Computed values

CsCl-type MgAu by PBE → density of states within about 0.4 eV of the Fermi level 0.287 states/eV per atom
FeCl2 (P42/mnm), (100) surface, 5.9 Å film by PBE (remark: not the ground state) → surface energy 0.01 J/m2
rhombohedral copper chromium diselenide (R3m), (11-20)-oriented surface, 7.4 Å thick film by PBEsol → surface energy 0.57 J/m2
monoclinic TaNbP2 (Cm), (010)-oriented surface, 8.4 Å thick film by PBE → computed band gap 0.00 eV
Al7Ga (Fm-3m) by PBE → formation energy 0.01 eV/atom
orthorhombic ZrTiSi4 (Pmmn), (010)-oriented surface, 3.6 Å thick film by LDA → surface energy 1.88 J/m2
tetragonal Ba3PbTi4O12 (I4mm) by PBE → density 6.088 g/cm³, mean distance to the nearest neighbour 2.059 Å, lattice constant a 7.921 Å, lattice constant c 8.716 Å, mean distance from Pb to its 4 nearest neighbours 2.504 Å, mean distance from Ba to its 4 nearest neighbours 2.802 Å
trigonal CdZnSSe (P3m1), (11-20)-oriented surface, 6.1 Å thick film by r²SCAN (remark: doubtful: it includes the strain energy of another functional's geometry) → surface energy 0.32 J/m2
Ga3AlN4 (P3m1) by PBEsol → lattice constant a 3.164 Å, lattice constant c 10.28 Å
PdAuAl4 (R-3m), (11-20) surface, 6.4 Å film by PBE → density of states within about 0.2 eV of the Fermi level 0.482 states/eV per atom
cubic tin(IV) sulfide (Pa-3) by PBE → lattice constant a 6.392 Å, density 4.650 g/cm³, mean distance to the nearest neighbour 2.615 Å, shortest distance between two atoms 2.615 Å [expt.: SnS2 (α): density = 4.5 g/cm³]
hexagonal SiGe (P-6m2), Al_Si, doped with 6.25% aluminum and biaxially strained by +0.8% in the (0001) plane by r²SCAN → lattice constant a 3.938 Å, lattice constant c 6.474 Å, mean distance from the doped site to its 4 nearest neighbours 2.454 Å, change in volume per atom 0.493 %